* FeAl₄ [I4/m]: PBEsol minimum optical phonon frequency ω_min at the Γ point (imaginary modes negative) 162.7 cm^-1
* HfWSi [P6̄2m]: PET-OMat-S (machine-learned potential) minimum optical phonon frequency ω_min at the Γ point (imaginary modes negative) 90.70 cm^-1
* CuSn₄ [P3₁21]: PET-OMat-S (machine-learned potential) minimum optical phonon frequency ω_min at the Γ point (imaginary modes negative) 38.25 cm^-1
* Ni₂SbPO₈ [Imm2]: SevenNet-0 (machine-learned potential) minimum optical phonon frequency ω_min at the Γ point (imaginary modes negative) -235.4 cm^-1